First-principles data

1. R-stacked MoSe2(top)/WSe2(bottom) bilayer in the AbA CaC registry, sites lettered from the bottom, anions in capitals, strained to a common lattice, in an applied vertical field D/ε0, positive upward, atoms held fixed: HSE06 on r2SCAN+rVV10 geometries (remark: not checked against measurements) electronic polarizability per area α_⊥/ε_0 (from the slope of the potential step versus applied field) 11.02 Å
2. a 3-layer stack of H-MoTe2 in AbA CaC AbA stacking, sites lettered from the bottom, anions in capitals, in an applied vertical field D/ε0, positive upward, atoms held fixed: r2SCAN+rVV10 (remark: not checked against measurements) electronic polarizability per area α_⊥/ε_0 (from the slope of the potential step versus applied field) 18.88 Å
3. a 4-layer stack of MoS2 in AbA BcB CaC AbA stacking, sites lettered from the bottom, anions in capitals, in an applied vertical field D/ε0, positive upward, atoms held fixed: rev-vdW-DF2 (remark: not checked against measurements) electronic polarizability per area α_⊥/ε_0 (from the slope of the potential step versus applied field) 20.95 Å
4. AcBbA BcCaB configuration of double-layer In2S3 (α-In2Se3 structure type, inner cations tetrahedral, outer cations octahedral), sites lettered from the bottom, anions in capitals, in an applied vertical field D/ε0, positive upward, atoms held fixed: r2SCAN+rVV10 (remark: not checked against measurements) electronic polarizability per area α_⊥/ε_0 (from the slope of the potential step versus applied field) 15.38 Å
5. antiparallel-stacked SnS2 bilayer in the AbC AcB configuration, sites lettered from the bottom, anions in capitals, in an applied vertical field D/ε0, positive upward, atoms held fixed: LDA (remark: not checked against measurements) electronic polarizability per area α_⊥/ε_0 (from the slope of the potential step versus applied field) 9.77 Å
6. parallel-aligned GaSe homobilayer with AbbA-BccB stacking order, sites lettered from the bottom, anions in capitals, in an applied vertical field D/ε0, positive upward, atoms held fixed: r2SCAN+rVV10 (remark: not checked against measurements) electronic polarizability per area α_⊥/ε_0 (from the slope of the potential step versus applied field) 13.31 Å
7. parallel-aligned GaS homobilayer with AbbA-BccB stacking order, sites lettered from the bottom, anions in capitals, in an applied vertical field D/ε0, positive upward, atoms held fixed: HSE06 on r2SCAN+rVV10 geometries (remark: not checked against measurements) electronic polarizability per area α_⊥/ε_0 (from the slope of the potential step versus applied field) 12.29 Å
8. van der Waals bilayer of WSSe in AbA BcB registry with the Se sides of its two Se-W-S layers facing each other, sites lettered from the bottom, anions in capitals, in an applied vertical field D/ε0, positive upward, atoms held fixed: LDA (remark: not checked against measurements) electronic polarizability per area α_⊥/ε_0 (from the slope of the potential step versus applied field) 10.77 Å